Q: What does r2SCAN give for the H–vacancy complex (H$_\text{i}$–V$_\text{W}$) in 2H-tungsten(IV) selenide (2H polytype, at the measured lattice, charge -1) (remark: such values missed their lab check, which had only other elements; the ground state's spin is unsure)?
A: The average change in tungsten 4f binding energy from its perfect-crystal value for 2 atoms 4.2 Å from the defect center (initial-state approximation) is -0.12 eV, the initial-state ΔBE(Se 3d) vs. defect-free crystal (single atom at r = 4.6 Å from defect center) is -0.28 eV, the initial-state ΔBE(W 4f) vs. defect-free crystal (single atom at r = 4.8 Å from defect center) is -0.24 eV and the initial-state ΔBE(W 4f) vs. defect-free crystal (single atom at r = 5.7 Å from defect center) is -0.29 eV.

Task: estimate the r2SCAN result for C substituting for S in 2H-tungsten(IV) sulfide (2H polytype, at the measured lattice, charge 0) (remark: such values missed their lab check, which had only other elements).
Answer: average change in tungsten 4f binding energy from its perfect-crystal value for 3 atoms 2.0 Å from the defect center (initial-state approximation) -0.22 eV, initial-state ΔBE(S 2p) vs. defect-free crystal (single atom at r = 2.6 Å from defect center) -0.04 eV, average change in sulfur 2p binding energy from its perfect-crystal value for 6 atoms 3.2 Å from the defect center (initial-state approximation) -0.04 eV, average change in tungsten 4f binding energy from its perfect-crystal value for 3 atoms 3.8 Å from the defect center (initial-state approximation) -0.05 eV and average change in sulfur 2p binding energy from its perfect-crystal value for 5 atoms 4.0 Å from the defect center (initial-state approximation) -0.08 eV